Simulation summary

Crystal, Space group, System, Method, Remark, Indium-115 quadrupole coupling constant eQV_zz/h [MHz]
bixbyite In2O3, Ia-3, "Co on In's site, charge -1, spin 3/2, on the In site with 6 O at a mean 2.19 Å, about C2 symmetry, nucleus: In with 6 O at 2.15 to 2.24 Å, 3.32 Å from the atom with the most spin, mean of 2 alike", r2SCAN on HSE06 geometries, "the sign means little, as η is near 1", -90.5